*RuO2 → *RuO + *O on RuAl(100) (Al-terminated) by RPBE//rev-vdW-DF2 (remark: this method puts whole depositions too far uphill) -> energy of reaction with all species adsorbed separately 0.15 eV